DFT results

r2SCAN gives hexagonal Ga2Sm (P6/mmm, #191) a zz component of the Ga electric-field-gradient tensor in its principal axis system of 0.51 ×10²¹ V/m², a Ga-site field-gradient asymmetry parameter of 0.00, a magnitude of the Ga quadrupole coupling constant of 2.09 MHz and a highest pure quadrupole resonance frequency of gallium of 1.05 MHz.